First-principles data

Mn₃Ru₃In₂C₂ (manganese ruthenium indium carbide) [P4mm, tetragonal], +1.2% shear strain between [001] and [110] / MACE-MPA-0 (machine-learned potential) / strain energy 0.443 meV per atom / σ_shear 0.887 GPa